Calculations on Ta8Nb2Ni in #12 with PET-OMat-S (machine-learned potential) yield a shear modulus (Hill average) of 39.92 GPa, a Young's modulus (Hill average) of 111.9 GPa, a Poisson's ratio (Hill average) of 0.401, a longitudinal speed of sound in a polycrystal of 4.087 km/s, a transverse speed of sound in a polycrystal of 1.660 km/s and an elastic Debye temperature of 215.0 K.